DFT results

ordered Hf0.5Zr0.5O2 (space group Pc, no. 7), Mn at the Hf position, polar orthorhombic phase, Hf and Zr in alternate (001) planes, charge +1, spin 2, about C1 symmetry, nucleus: O with 1 Mn at 1.97 Å, 1 Zr at 2.41 Å and 1 Hf at 2.51 Å, 1.97 Å from the atom with the most spin by r2SCAN on HSE06 geometries (remark: a state with opposed spins is lower; the ground state is unsure) → ¹⁷O quadrupolar coupling constant C_Q -10.5 MHz, Voronoi atomic spin population ρ 0.739 electrons